Calculated properties

When Cs2KSc(BO3)2 (space group P21) (temperature: 300) is calculated with r2SCAN meta-GGA, the lattice thermal conductivity along c at 300 K by the Boltzmann equation in r2SCAN is 0.64 W/(m K). We ran r2SCAN meta-GGA on Co$_4$W$_2$Ti$_2$CaNaGeAs$_5$ (space group #6) (temperature: 300) and found that its lattice thermal conductivity along c at 300 K by the Boltzmann equation in r2SCAN is 2.38 W/(m K). When PtPo7O16 (space group C2) (temperature: 300) is calculated with r2SCAN meta-GGA, the lattice thermal conductivity along c at 300 K by the Boltzmann equation in r2SCAN is 1.63 W/(m K). We ran r2SCAN meta-GGA on CuAu-ordered AlGaN$_2$ (temperature: 300, grain: 20) and found that its lattice thermal conductivity along c at 300 K by the Boltzmann equation in r2SCAN is 118.52 W/(m K).